{"formula": "triclinic CdMn2UO6", "sg": "P-1", "xc": "r2SCAN+U", "highest magnetic moment on any atom [μB]": 4.12, "volume magnetization μ0M [T]": 0.00, "energy gain of the FM state over the most stable alternative spin configuration [meV per magnetic atom]": -3}
{"formula": "monoclinic Cr6Pt", "sg": "C2/m", "xc": "DFT (r2SCAN)", "highest magnetic moment on any atom [μB]": 3.06, "volume magnetization μ0M [T]": 0.00, "Fermi-level spin polarization magnitude [%]": 0.00}
{"formula": "monoclinic Zn11Fe2O14", "sg": "P2/m", "xc": "r2SCAN+U", "highest magnetic moment on any atom [μB]": 4.06, "volume magnetization μ0M [T]": 0.00, "energy gain of the FM state over the most stable alternative spin configuration [meV per magnetic atom]": -83}
{"formula": "hexagonal Ti3Fe3GaSi2", "sg": "P-62m", "xc": "DFT (r2SCAN)", "highest magnetic moment on any atom [μB]": 2.24, "volume magnetization μ0M [T]": 0.00, "Fermi-level spin polarization magnitude [%]": 0.00, "energy gain of the FM state over the most stable alternative spin configuration [meV per magnetic atom]": -106}
{"formula": "tetragonal Gd2TaO5", "sg": "P42/m", "xc": "DFT (r2SCAN)", "remark": "the magnetic order is undecided", "highest magnetic moment on any atom [μB]": 6.84, "volume magnetization μ0M [T]": 0.00, "energy gain of the FM state over the most stable alternative spin configuration [meV per magnetic atom]": -2}
{"formula": "Ni2TiSiO6", "sg": "R3", "xc": "r2SCAN+U", "highest magnetic moment on any atom [μB]": 1.69, "volume magnetization μ0M [T]": 0.00, "energy gain of the FM state over the most stable alternative spin configuration [meV per magnetic atom]": -3}
{"formula": "orthorhombic Cr2Sn2S5", "sg": "Pnma", "xc": "HSE06+D3", "highest magnetic moment on any atom [μB]": 2.82, "volume magnetization μ0M [T]": 0.00, "energy gain of the FM state over the most stable alternative spin configuration [meV per magnetic atom]": -17}
{"formula": "tetragonal CrNbN", "sg": "P4/nmm", "xc": "DFT (r2SCAN)", "highest magnetic moment on any atom [μB]": 1.33, "volume magnetization μ0M [T]": 0.00, "Fermi-level spin polarization magnitude [%]": 0.00, "energy gain of the FM state over the most stable alternative spin configuration [meV per magnetic atom]": -50}